Calculated properties

formula & space group & system & theory & remark & result \\
\hline
Lu2SiSe & R-3m & - & HSE06 & - & electronic density of states near the Fermi level (within about 0.2 eV) 0.133 states/eV per atom \\
PtAu2Zn & P4mm & on the lattice of NiAu2Zn & r2SCAN+rVV10 & - & electronic density of states near the Fermi level (within about 0.2 eV) 0.245 states/eV per atom; average v_F 10.55 10⁵ m/s \\
Nb2Ta3 & C2/m & - & r2SCAN & - & electronic density of states near the Fermi level (within about 0.2 eV) 1.332 states/eV per atom \\
Hf4InAl & P-6m2 & - & PBEsol & - & electronic density of states near the Fermi level (within about 0.2 eV) 0.976 states/eV per atom; Hill shear modulus 55.93 GPa; Young's modulus (Voigt–Reuss–Hill average) 144.8 GPa; stiffness matrix element C11 198.7 GPa; stiffness matrix element C12 112.2 GPa; stiffness matrix element C13 53.85 GPa \\
TaPt2 & Cmcm & - & HSE06 & - & electronic density of states near the Fermi level (within about 0.2 eV) 0.279 states/eV per atom \\
Pd2CuAl & P4/mmm & - & TM & - & electronic density of states near the Fermi level (within about 0.2 eV) 0.190 states/eV per atom; average v_F 7.068 10⁵ m/s \\
ScPdAg & Cmcm & +3% shear deformation between [010] and [100] & r2SCAN+SOC & - & electronic density of states near the Fermi level (within about 0.2 eV) 0.460 states/eV per atom \\
Mo3In & Cmmm & on the lattice of Nb3In & PBEsol & - & electronic density of states near the Fermi level (within about 0.2 eV) 0.749 states/eV per atom; average v_F 4.525 10⁵ m/s; ħω_p (directional average) 5.360 eV; mean ρ_0 × λ over crystal directions 9.184 10⁻¹⁶ Ω m² \\
Nb3Au2 & I4/mmm & +2.4% biaxial strain in the (001) plane & HSE06 & - & electronic density of states near the Fermi level (within about 0.2 eV) 0.514 states/eV per atom; elastic strain energy 18.41 meV per atom; mean in-plane stress (negative in compression) 6.805 GPa \\
PtPd3 & P-6m2 & - & r2SCAN & - & electronic density of states near the Fermi level (within about 0.2 eV) 1.947 states/eV per atom; average v_F 2.621 10⁵ m/s; ħω_p (directional average) 5.870 eV; ħω_p,ab 6.576 eV; Drude plasma energy ħω_p along the c axis 4.106 eV; mean ρ_0 × λ over crystal directions 5.056 10⁻¹⁶ Ω m² \\
RbVTe3 & C222_1 & at the lattice parameters of CsVTe3 & TM & doubtful & electronic density of states near the Fermi level (within about 0.2 eV) 0.288 states/eV per atom \\
HfPt5Al & P4/mmm & - & WC & - & electronic density of states near the Fermi level (within about 0.2 eV) 0.340 states/eV per atom \\